Computed values

## cobalt disilicide [Fm$\bar{3}$m], free-standing (100) nanofilm (thickness 1.24 nm), 9 atomic layers, Si-terminated on both sides, ordered F adlayer of 7.1 atoms/nm² on the top surface, T = 300 K, transport along [001]
PBEsol on rescaled r2SCAN geometries results
remark: not checked against measurements
ballistic-limit G/W (chemical potential shift Δμ = -0.2 eV): 12.9 G₀/nm
ballistic-limit G/W (chemical potential shift Δμ = -0.1 eV): 12.6 G₀/nm
ballistic-limit G/W (chemical potential shift Δμ = +0.1 eV): 12.2 G₀/nm
ballistic-limit G/W (chemical potential shift Δμ = +0.2 eV): 10.9 G₀/nm

## the aqueous equilibrium [Mn(HO2)2(H2O)4] + HO2⁻ ⇌ [Mn(HO2)3(H2O)3]⁻ + H2O, ligand, in any protonation state: peroxide
ωB97M-V/C-PCM//B3LYP-D4 with no outer waters results
remark: the same calculation in ωB97M-V/SMD missed its lab check
log10 of the association constant at 25 °C: 8.7

## Mg on Ga's site with added H near the interface of amorphous HfO2 on amorphous InGa3Zn2O8, 2.9 Å into the amorphous InGa3Zn2O8 from interface 1
HSE06 hybrid DFT results
remark: one site in one model; not checked against measurements
E$_b$ (positive if bound) vs. interstitial H 4.9 Å into amorphous InGa$_3$Zn$_2$O$_8$, E$_F$ at the valence band maximum of amorphous InGa$_3$Zn$_2$O$_8$: -0.01 eV
binding energy relative to interstitial H 4.9 Å into amorphous InGa$_3$Zn$_2$O$_8$, bound positive, midgap Fermi level of amorphous InGa$_3$Zn$_2$O$_8$: 0.42 eV
E$_b$(H) referenced to H interstitial 4.9 Å inside a-InGa$_3$Zn$_2$O$_8$, bound > 0, E$_F$ = E$_C$ of a-InGa$_3$Zn$_2$O$_8$: 0.51 eV

## GaN(10$\bar{1}$0) surface passivated with one fluorine atom on every top-layer gallium and one hydrogen atom on every top-layer nitrogen, etch step *NH + HF(g) → F (on 1 Ga) + *NH-H (HF splitting its H-F bond), periodic slab with a lateral area of 0.99 nm²
transition-state theory on RPBE//r2SCAN+rVV10 results
remark: not checked against measurements
log10 of the reaction rate per free site in s⁻¹ from the gas phase at 1 Torr and 25 °C: -25.8
log10 of the reaction rate per free site in s⁻¹ from the gas phase at 1 Torr and 250 °C: -13.7
log10 of the reaction rate per free site in s⁻¹ from the gas phase at 1 Torr and 600 °C: -7.2
log₁₀[k(25 °C)/s⁻¹] for reaction from the adsorbed complex: -18.3

## ZrCl$_4$ on pristine cubic (bixbyite) In$_2$O$_3$(111), 0.56 intact molecules per nm²
r2SCAN+rVV10 results
remark: not checked against measurements; partly dissociated, with a bond stretched by over 18%; at best metastable, as a reacted form is lower in r2SCAN+rVV10
binding energy to the surface (negative if bound): -2.85 eV

## amorphous HfO$_2$ with 6.7 OH/nm², reaction O-H* + Hf(OtBu)4 → O-Hf(OtBu)3* + tBuOH (Hf(OtBu)4 = tetrakis(tert-butoxo)hafnium) at a full inhibitor layer of butanethiol (bound by BuSH + OH* → C4H9S* + H2O; 3.3 per nm²), in-plane cell area 1.19 nm², pressure of the gas 10 Pa
transition-state theory on r2SCAN+rVV10 results
remark: not checked against measurements; a surface atom is drawn up, over an unknown barrier; an unconfirmed saddle; crowded by its periodic images; one patch of a glass that a learned potential made; with estimated vibrations
Arrhenius activation energy for reaction from the adsorbed state (250 °C): 1.45 eV
log10 A (s⁻¹), reaction from the adsorbed state, 250 °C: 9.6
log10 of the first-order rate constant for reaction of the adsorbed species, in s⁻¹, at 250 °C: -4.4

## (101) surface of α-cristobalite SiO$_2$ with a single-silanol density of 4.9 nm⁻², Hf atom (in Cl2HHfSe; bonded to 2 Cl and Se, and to 2 O of the surface) of the adsorbed product of the step O-HfCl3* + H2Se → O-HfCl2(SeH)* + HCl (earlier: HfCl4 binds at O-H and loses Cl as HCl), surface coverage 0.61 nm⁻²
HSE06 ΔSCF on r2SCAN+rVV10 geometries results
remark: not checked against measurements; the product may have lower forms; less sure for a transition metal in a compound
Hf 4f7/2 XPS peak shift in binding energy, referenced to Hf with 4 bonded Cl neighbours in HfCl$_4$ vapour: -1.33 eV

## beta-trisilicon tetranitride, cadmium at the silicon position, ground-state structure at each charge state q
HSE06 hybrid DFT results
remark: not checked against measurements
lowest of the three principal elastic dipole components, charge -2, Fermi level pinned to the VBM (positive = lattice dilation): 19.7 eV
intermediate principal value of the force dipole tensor (elastic dipole, positive for dilation of the crystal) in the -2 charge state, E$_F$ at the valence band top: 28.5 eV
elastic dipole tensor, max. principal value (q = -2, E$_F$ at VBM, > 0 for expansion): 29.3 eV

## amorphous InGaZnO$_4$ generated with a cooling rate of 3 K/ps, Zn atom (bonded to 5 O; 3.76 Å from the defect) at an O vacancy holding one H (charge -1; as H on metal; the missing O was bonded to 2 Ga and 2 Zn; nearest metals Zn at 1.3 Å, Zn at 1.6 Å, Ga at 2.3 Å, In at 2.8 Å and Ga at 3.2 Å)
HSE06 on r2SCAN geometries results
remark: such values missed their lab check; a learned potential made the glass; it may ionize in a larger cell; metals trap two of the electrons, and in HSE06 such forms are almost never as stable as charge +1
⁶⁷Zn NQCC (C_Q): 13.1 MHz

## amorphous In-Zn oxide (In:Zn = 1:1), Zn atom (bonded to 5 O; 3.58 Å from the defect) at an O vacancy (charge 0; the missing O was bonded to 4 In; nearest metals In at 1.9 Å, In at 2.1 Å, In at 2.2 Å, In at 2.4 Å and Zn at 3.5 Å)
r2SCAN meta-GGA results
remark: not checked against measurements; a learned potential made the glass; it may ionize in a larger cell; with the core hole its sign may differ
initial-state Zn 1s core-level shift (CLS) from the mean Zn binding energy in the defect-free film: -0.30 eV
ΔE$_B$(Zn 1s, initial state) with respect to the same site in the defect-free cell: -0.07 eV

## amorphous In-Ga-Zn-O (In:Ga:Zn = 3:1:2), O atom (neighbours Ga at 1.86 Å (which has 4 O), In at 2.09 Å (5 O), In at 2.13 Å (5 O)), melt-quench model no. 5, without defects
HSE06 ΔSCF on r2SCAN geometries results
remark: not checked against measurements; a learned potential made the glass
O 1s XPS binding energy shift vs. the mean over O atoms in the defect-free film: 0.15 eV

## cobalt monoaluminide [Pm$\bar{3}$m], free-standing (110) nanofilm (thickness 0.8 nm), conduction along [1$\bar{1}$0] at 300 K, 4 atomic planes thick
RPBE on rescaled PBEsol geometries results
remark: not checked against measurements
ballistic-limit G/W (chemical potential shift Δμ = -0.2 eV): 7.79 G₀/nm
ballistic-limit G/W (chemical potential shift Δμ = -0.1 eV): 7.54 G₀/nm
ballistic-limit G/W (chemical potential shift Δμ = +0.1 eV): 5.15 G₀/nm
ballistic-limit G/W (chemical potential shift Δμ = +0.2 eV): 6.77 G₀/nm

## Si(111), with one H on each top Si atom, etch step (*Si)SiCl3 + HCl(g) → *SiH + SiCl4(g) (HCl breaking the last Si-Si back bond), 1.15 nm² cell
ωB97M-V//r2SCAN+rVV10 with a CCSD(T) cluster correction results
remark: not checked against measurements
adsorption energy before reaction (negative if bound): -0.20 eV
energy of the separated products relative to the separated reactants: -0.39 eV
final-state energy before desorption, relative to the separated reactants: -0.61 eV
desorption energy of the volatile product: 0.23 eV

## reaction Mo(PhEt)* → Mo(cyclo[C(CHCH3)CHCHCHCHCH])* + H* on Mo(321), PhEt: ethylbenzene
harmonic transition-state theory on r2SCAN+rVV10//rev-vdW-DF2 results
remark: the same calculation in rev-vdW-DF2 missed its lab check on barriers; the barrier may be too low, as DFT didn't follow the whole path
200 °C forward rate constant, log10(k/s⁻¹): 9.1
300 °C forward rate constant, log10(k/s⁻¹): 9.8
400 °C forward rate constant, log10(k/s⁻¹): 10.4
base-10 logarithm of the per-site reverse rate constant in s⁻¹ at 300 °C and unit coverages: 4.0

## wurtzite zinc monoxide, nitrogen at the oxygen position adjacent to lithium in an interstitial position, charge 0, atom: Zn with 3 O at 1.94 to 2.04 Å, 1 N at 1.96 Å and 1 Li at 2.40 Å, 2.0 Å from the defect
r2SCAN ΔSCF results
remark: such values missed their lab check, which had only other elements
ΔBE(Zn 2p) vs. defect-free bulk: -0.22 eV
initial-state contribution to the Zn 2p core-level shift relative to the perfect crystal: 0.10 eV
screening contribution to the Zn 2p binding-energy shift with respect to the pristine crystal: -0.32 eV

## the gas-phase dissociation BClI2 → BClI + I
ωB97M-V//ωB97X-D3(BJ) results
remark: not checked against measurements
0 K bond dissociation energy: 3.37 eV

## bare anatase TiO$_2$(101) slab, ordered monolayer of the thiol C4H10S (R-SH → RS* + H*, R = butyl, H* on a surface anion), coverage 2.58 molecules nm⁻², 1 per surface cell
r2SCAN+rVV10 on rev-vdW-DF2 geometries results
remark: this kind of calculation missed its lab check; such changes were mostly too negative; protons moved, so the layer isn't quite the equation's product
ΔΦ (vacuum level shift, no band bending): -1.36 eV

## Cl at the Σ5 (210)[001] symmetric tilt grain boundary in fcc Rh, 1.24 solute atoms per nm²
DFT (PBEsol) results
remark: the same calculation in r2SCAN missed its lab check
minimum segregation energy over all sites, relative to the most stable bulk Rh site (negative if bound): -1.59 eV

## gaseous Zn2(C10H24N3O)2(Me)2 (C10H24N3O has SMILES CN(C)CC([O-])(CN(C)C)CN(C)C), from the crystal with space group P21/c, 2 formula units per primitive cell
rev-vdW-DF2 results
net dipole moment: 0.00 D
lowest harmonic frequency: 11 1/cm
mean bond length ⟨d(Zn–O)⟩: 2.042 Å
mean bond length ⟨d(Zn–C)⟩: 1.966 Å
mean bond length ⟨d(Zn–N)⟩: 2.227 Å

## pair of neutral Te and Os atoms in vacuum, lowest-energy electronic solution found, vs. two non-interacting atoms
scalar-relativistic PBE0 results
remark: not checked against measurements; lacks spin-orbit coupling, which matters here
interaction energy at a separation of 2 Å: -0.270 eV
interaction energy at a separation of 2.2 Å: -2.709 eV

## a-SiC:H with 42 at.% H (modeled as Si$_{40}$C$_{44}$H$_{60}$), one triplet O2 molecule, at the migration bottleneck of one glass model, centred 1.46 Å from the nearest atom before gas insertion, tightest contact 2.11 Å from guest O to host H
r2SCAN+rVV10 results
remark: the glass is a bond-switching model; the search can miss sites where the gas takes an electron or reacts; the gas is partly an ion, which semilocal DFT favours; another electronic state may be lower
length of the diffusive jump over the energy barrier: 2.7 Å
maximum net host-atom displacement Δr$_{max}$ for the jump: 0.7 Å
energy barrier for that single jump from its higher-energy side at coarser settings: 0.20 eV
single-jump E$_a$ from the more stable side (coarser settings): 0.87 eV

## gaseous Ru(tBu-dad), name: (1,4-di-tert-butyl-1,4-diazabutadiene)ruthenium
ωB97M-V//ωB97X-D3(BJ) results
remark: a ground state's spin is unsure
anion relaxation energy (E$_{relaxed}$ − E$_{neutral}$ geometry): -0.09 eV

## H absorbed interstitially just beneath the CoSi(100) surface with Co/Si termination, H areal density 1.3 nm⁻², energetically preferred site in the top 2.15 Å of the solid
RPBE on rescaled rev-vdW-DF2 geometries results
remark: the same calculation in rev-vdW-DF2 missed its lab check on pure metals; the clean slab may be magnetic
H solution energy relative to half a gas-phase H$_2$ molecule (negative if exothermic): 0.75 eV

## gaseous NiH(acac), acac: acetylacetonate
r2SCAN-D4//ωB97X-D3(BJ) results
remark: the singlet is spin-contaminated, so the true gap may be twice this
singlet energy relative to the triplet: 25.6 kJ/mol